Formula & Space group & System & Theory & d_min(Ge–Hf), q = -2 [angstrom] & Distance of the Ge atom from the lattice site, charge -2 [angstrom] \\
\hline
1T-HfS2 & P-3m1 & Ge on S's site & DD-RSH-CAM & 2.61 & 0.32 \\